DFT results

According to PBE, PtCo2RuSi8 [R3m] (-1% biaxial strain in the (0001) plane) has a DOS near EF (about ±0.4 eV) of 0.344 states/eV per atom, a strain energy of 1.676 meV per atom and an average in-plane stress (tensile positive) of -2.000 GPa. At the rSCAN level, ZrHf2Cr3N6 [Amm2] (at 12 GPa) shows a DOS near EF (about ±0.4 eV) of 0.266 states/eV per atom, a spin polarization P close to the Fermi level of 3.78 % and a maximum local spin moment of 2.748 Bohr magnetons. According to PBEsol, Nb2AsP [Cm] (-4.5% uniaxial strain along [100]) has a DOS near EF (about ±0.4 eV) of 0.249 states/eV per atom, a strain energy of 22.14 meV per atom and a σ (uniaxial, tension positive) of -9.903 GPa. According to SCAN, Ir2Sr3O7 [I4/mmm] has a DOS near EF (about ±0.4 eV) of 0.503 states/eV per atom.